Simulation summary

LaNi<sub>4</sub>In in F-43m; DFT (PBEsol); softest optical mode frequency at q = 0 (negative if unstable) 102.1 cm-1
Sc<sub>2</sub>InGaO<sub>6</sub> in P-3m1; DFT (PBEsol); softest optical mode frequency at q = 0 (negative if unstable) 67.32 cm-1; direction-averaged optical dielectric constant 4.783; zero-frequency electronic refractive index (directional average) 2.187; linear birefringence (e-ray index minus o-ray index) -0.047
Pt<sub>5</sub>Rh in P4/mmm; PET-OMat-S (machine-learned potential); softest optical mode frequency at q = 0 (negative if unstable) 49.00 cm-1
Ga<sub>4</sub>Al<sub>2</sub>As<sub>5</sub>Sb in P3m1; DFT (r2SCAN); softest optical mode frequency at q = 0 (negative if unstable) 37.89 cm-1
TaAuCo in P63/mmc; hybrid DFT (HSE06); softest optical mode frequency at q = 0 (negative if unstable) -132.0 cm-1
CuAg<sub>3</sub>Si<sub>2</sub>Se<sub>6</sub> in P1; hybrid DFT (HSE06); softest optical mode frequency at q = 0 (negative if unstable) 29.69 cm-1
CdAl<sub>4</sub>P<sub>4</sub>Te in R3m; DFT (r2SCAN); softest optical mode frequency at q = 0 (negative if unstable) 32.75 cm-1
NbCuCo<sub>4</sub> in F-43m; DFT (PBEsol); softest optical mode frequency at q = 0 (negative if unstable) 109.1 cm-1
Au<sub>2</sub>CrO<sub>2</sub> in P-3m1; DFT (PBEsol); softest optical mode frequency at q = 0 (negative if unstable) 25.05 cm-1
NbNiAg in P63/mmc; DFT (PBEsol); softest optical mode frequency at q = 0 (negative if unstable) 49.77 cm-1
ScBiS2 in P1; PET-MAD-S 1.6 (machine-learned potential) (remark: doubtful); softest optical mode frequency at q = 0 (negative if unstable) 25.88 cm-1
Rb<sub>2</sub>Li<sub>2</sub>ZnCdSe<sub>4</sub> in C222; MACE-MPA-0+D3(BJ) (machine-learned potential); softest optical mode frequency at q = 0 (negative if unstable) 47.38 cm-1